Computed values

| compound | symmetry | theory | result |
|---|---|---|---|
| Al2RuNi | P4/mmm | DFT (r2SCAN) | real part of the dielectric constant at a wavelength of 633 nm -0.43; imaginary relative permittivity (2nk) at 633 nm 23 |
| ZnIr2Ba | R-3m | DFT (r2SCAN) | ΔHf -0.32 eV atom⁻¹ |
| Ni2ZnF6 | P42/mnm | r²SCAN+U shifted to the HSE06 gap | long-wavelength refractive index 1.54; electronic part of the relative permittivity (εel) 2.38; refractive index at a wavelength of 589 nm 1.55; static electronic birefringence 0.028; birefringence Δn at 589 nm 0.029; Abbe number Vd 69 |
| Co3SnP4O16 | Pm | r²SCAN+U shifted to the HSE06 gap | refractive index na at 589 nm 2.00; refractive index nb at 589 nm 2.04; index of refraction at 589 nm for light polarized perpendicular to the ab-plane 2.30 |
| MgNiCrO(PO4)2 | Pnma | r²SCAN+U | minimum P–O interatomic distance 1.51 Å; minimum Cr–O interatomic distance 1.72 Å; minimum Ni–O interatomic distance 1.98 Å; minimum Mg–O interatomic distance 2.08 Å |
| GaAg2Y | P63/mmc | DFT (r2SCAN) | intensity reflection coefficient at 450 nm 46 %; intensity reflection coefficient at 550 nm 45 %; intensity reflection coefficient at 633 nm 41 %; intensity reflection coefficient at 650 nm 38 % |
| HgRbCl2F | P21/m | r²SCAN+rVV10 | calculated energy band gap 2.86 eV |
| C13H14BrN3O2 | P-1 | r²SCAN+rVV10 | hydrostatic pressure coefficient of the energy gap -32.4 meV/GPa; calculated band-gap deformation potential dE_g/d ln V 0.46 eV; calculated dE_g^dir/d ln V 0.14 eV; bulk modulus B 14.2 GPa |